Formula, Space group, Case, Theory, Remark, Result
Bi2(SeO3)3, P21/c, "Cl on O's site, site 4e at 0.06 0.05 0.43", hybrid DFT (HSE06), -, transition level ε(0/+1) measured from the VBM 2.63 eV; transition level ε(0/+1) measured down from the CBM 2.15 eV; transition level ε(−1/0) measured from the VBM 2.95 eV; transition level ε(−1/0) measured down from the CBM 1.83 eV
m-hafnium(IV) oxide, -, V_Hf–Nb_Hf, DFT (r2SCAN), the host may rearrange around Nb_Hf–v_Hf(+1); Nb_Hf–v_Hf can rearrange into a lower defect, transition level ε(−3/+1) measured from the VBM 0.97 eV
hexagonal H6 Hf1 K2, P-62m, Al_Hf, r2SCAN with HSE06 band edges, -, transition level ε(+1/+3) measured from the VBM 0.91 eV; transition level ε(+1/+3) measured down from the CBM 3.97 eV; transition level ε(−1/+1) measured from the VBM 3.08 eV; transition level ε(−1/+1) measured down from the CBM 1.80 eV
Zr3TiO8, I-42m, "F on O's site, site 8i at 0.21 0.21 0.16", hybrid DFT (HSE06), further charges may be stable, transition level ε(0/+1) measured from the VBM 4.07 eV; transition level ε(0/+1) measured down from the CBM 1.06 eV
cubic boron monoarsenide, F-43m, V_B–V_As, DFT (r2SCAN), v_As–v_B(-1) can rearrange into a lower defect; v_As–v_B(-2) can rearrange into a lower defect; v_As–v_B can rearrange into a lower defect, transition level ε(−2/−1) measured from the VBM 0.89 eV
cubic Cu3 Sb4 Tb3, I-43d, O_Sb, r2SCAN with HSE06 band edges, 4f levels left out, transition level ε(0/+1) measured from the VBM 0.20 eV; transition level ε(0/+1) measured down from the CBM 0.38 eV
Ba3As2P4O16, C2/c, Ge on As's site, r2SCAN with HSE06 band edges, -, transition level ε(−1/+1) measured from the VBM 2.46 eV; transition level ε(−1/+1) measured down from the CBM 3.71 eV
tetragonal Ag1 Cd2 In1 S4, I-42m, V_S, r2SCAN+rVV10 with HSE06 band edges, -, transition level ε(0/+2) measured from the VBM 0.54 eV; transition level ε(0/+2) measured down from the CBM 1.22 eV
triclinic O1 Se3 Te1, P1, "N_O, site 1a at 0.33 0.8 0.02", hybrid DFT (HSE06), further charges may be stable, transition level ε(−1/0) measured from the VBM 0.26 eV; transition level ε(−1/0) measured down from the CBM 1.58 eV
cubic magnesium monoxide, Fm-3m, B_Mg, hybrid DFT (HSE06), some electrons of B_Mg(-2) may be the host's own, transition level ε(−2/−1) measured from the VBM 6.52 eV; transition level ε(−2/−1) measured down from the CBM 0.02 eV
beta-trisilicon tetranitride, -, Ti_Si–Al_Si, PBE0, -, transition level ε(−1/0) measured from the VBM 0.92 eV; transition level ε(−2/−1) measured from the VBM 4.69 eV
spinel ZnSc2O4, -, Co_Zn, hybrid DFT (HSE06), -, transition level ε(+1/+2) measured from the VBM 0.16 eV; transition level ε(+1/+2) measured down from the CBM 4.72 eV; transition level ε(0/+1) measured from the VBM 1.32 eV; transition level ε(0/+1) measured down from the CBM 3.56 eV
monoclinic O9 Se2 V2, P21/c, "Vac_V, site 4e at 0.39 0.13 0.63", hybrid DFT (HSE06), -, transition level ε(−2/−1) measured from the VBM 2.50 eV; transition level ε(−2/−1) measured down from the CBM 0.80 eV; transition level ε(−3/−2) measured from the VBM 2.97 eV; transition level ε(−3/−2) measured down from the CBM 0.33 eV; transition level ε(−5/−3) measured from the VBM 3.18 eV; transition level ε(−5/−3) measured down from the CBM 0.12 eV
tetragonal As1 In1 S4, I-4, Si_As, hybrid DFT (HSE06), -, transition level ε(−1/+1) measured from the VBM 0.73 eV; transition level ε(−1/+1) measured down from the CBM 2.20 eV
monoclinic P2 Sb1 Se6 Tl1, P21, "V_Se, site 2a at 0.09 0.7 0.23", DD-RSH-CAM, further charges may be stable, transition level ε(0/+2) measured from the VBM 0.34 eV; transition level ε(0/+2) measured down from the CBM 1.83 eV
tetragonal lithium scandium oxide, I41/amd, F_O, r2SCAN with HSE06 band edges, further charges may be stable, transition level ε(0/+1) measured from the VBM 5.34 eV; transition level ε(0/+1) measured down from the CBM 0.41 eV